Simulation summary

r²SCAN gives Li8Sr (110) (I4/mmm) a surface energy σ of 0.36 J/m2.

r2SCAN+rVV10 gives In2LiPt (111) (Fm-3m) a surface energy σ of 0.98 J/m2.

r2SCAN+rVV10 gives As2GaIn (100) (Pmn2_1) a surface energy σ of 0.63 J/m2.

r2SCAN+rVV10 gives BaSb2Te4 (100) (Pnma) a surface energy σ of 0.41 J/m2.

r²SCAN gives GeLi20O40Si8Sr10 (011) (P1) (remark: perhaps lowered by a distortion) a surface energy σ of 0.95 J/m2.

r²SCAN predicts that the (101) surface of CaRh2ZnP (P4/nmm) has a surface energy σ of 1.25 J/m2.

r2SCAN+rVV10 gives CsSScSe (10-11) (R3m) a surface energy σ of 0.47 J/m2.

r2SCAN+rVV10 gives Cd13Te16Tl2 (201) (P-4m2) (remark: may be polar) a surface energy σ of 0.44 J/m2.

r²SCAN predicts that N3TiV2 (131) (C2/m) has a surface energy σ of 1.42 J/m2.

r²SCAN predicts that Au6HfY (100) (P2_1/m) has a surface energy σ of 1.16 J/m2.

r2SCAN+U predicts that the (-111) surface of LiCrF6 (R-3) has a surface energy σ of 0.12 J/m2.

r2SCAN+rVV10 gives Pu2C3-type yttrium sesquicarbide (310) a surface energy σ of 1.43 J/m2.

r2SCAN+rVV10 predicts that the (112) surface of K2NiF4-type Ca2GeO4 (I4/mmm) has a surface energy σ of 1.45 J/m2.

r²SCAN gives the (001) surface of CaOsO3 (Pnma) a surface energy σ of 1.42 J/m2.

r²SCAN gives AgIn7O24Y8 (210) (P-1) a surface energy σ of 1.20 J/m2.

r²SCAN gives Hf2O6Zr (110) (Pca2_1) a surface energy σ of 1.56 J/m2.

r²SCAN predicts that Mo3Sc (20-21) (P3m1) has a surface energy σ of 2.49 J/m2.

r²SCAN gives B8Ba24IrO24P7 (010) (Cm) a surface energy σ of 0.76 J/m2.

r²SCAN gives the (10-1) surface of CaNd3Ru4O12 (Pm) a surface energy σ of 1.65 J/m2.

r2SCAN+rVV10 gives La2O5Sr2 (10-14) (R-3m) a surface energy σ of 1.20 J/m2.

r²SCAN predicts that O2Pb3Y2 (109) (I4/mmm) has a surface energy σ of 0.71 J/m2.

r²SCAN gives Al2DyO6Sm (211) (Pmn2_1) a surface energy σ of 1.66 J/m2.

r²SCAN gives P5Pt3Sb (10-11) (P3) (remark: may be polar) a surface energy σ of 1.31 J/m2.

PBEsol predicts that Mo7N12Ti (001) (Cm) has a surface energy σ of 1.73 J/m2.